First-principles data

KO4Cl in P4_2/nmc, No. 137 by PBE0@PBE -> theoretical band gap 8.39 eV; vs expt.: KO4Cl (Pnma): band gap 6.0 eV (approximate value)
FeSi-type CrGe, FM configuration by DFT (r2SCAN) -> net magnetic moment 0.97 μB/atom
CrTaF6 in P4/mmm, No. 123, ordered P4/mmm structure with 67% unlike-atom pairs by hybrid DFT (HSE06) -> theoretical band gap 0.00 eV
Ta2Ge in I4/mmm, No. 139 by hybrid DFT (HSE06) -> elastic Debye temperature 348.5 K